According to r2SCAN+rVV10, monoclinic lithium bisulfate (P2₁/c, monoclinic) has a valence band DOS mass of 18 m0, a N_v at 300 K of 2e+21 per cm³ and a ΔE(VB1–VB2) of 0.00 eV.